Simulation summary

- cubic RuSi (Pm-3m), Y impurity, chemical potentials bounded by the elemental phases or spontaneous vacancy formation, competing compounds not considered: PBEsol on r²SCAN geometries (remark: the same calculation in r2SCAN missed its lab check) Ru-rich equilibrium activation enthalpy of diffusion via V_Si, with its most stable site as the zero of energy 2.56 eV, activation energy for Si-vacancy-mediated diffusion at equilibrium under Si-rich conditions, referenced to the most stable site 3.48 eV